compound & method & remark & log10 of the forward rate constant in s⁻¹ (200 °C) & log10 of the forward rate constant in s⁻¹ (300 °C) & log10 of the forward rate constant in s⁻¹ (400 °C) & log10 of the backward rate constant in s⁻¹ (300 °C, per site at unit coverages) \\
\hline
the reaction SiH2OC(CH3)(CHC(CH3)(O))* → SiHOC(CH3)(CHC(CH3)(O))* + H* on Mo(111) & harmonic transition-state theory on rev-vdW-DF2 & this method missed its lab check on barriers & 11.2 & 11.6 & 11.9 & 9.0 \\
surface reaction CNH_ads → CN_ads + H_ads on single-crystal Ru(10$\bar{1}$5) & harmonic transition-state theory on optB88-vdW//rev-vdW-DF2 & the same calculation in rev-vdW-DF2 missed its lab check on barriers & 2.7 & 4.6 & 5.9 & 1.4 \\